DFT results

| Formula | Symmetry | System | Theory | Result |
|---|---|---|---|---|
| monoclinic AlTa3Si5 | C2 | - | GGA-PBEsol | modulus of rigidity (G) 140 GPa; Young modulus 337 GPa |
| orthorhombic Cu2PtBa2 | Immm | - | r²SCAN | formation energy -0.33 eV per atom |
| trigonal Zr2O | P-3m1 | - | r²SCAN | average surface energy γ_avg of the Wulff particle 1.63 J/m²; surface area fraction of the dominant form on the equilibrium crystal shape 38 %; Wulff shape flatness 1.29; elongation ratio of the Wulff shape 1; equilibrium morphology sphericity 0.91; nanoparticle formation energy (size 5 nm) -1.697 eV per atom |
| orthorhombic In5ZnCuRh5 | Pmn21 | spin polarisation off | r²SCAN+rVV10 | formation energy -0.42 eV per atom |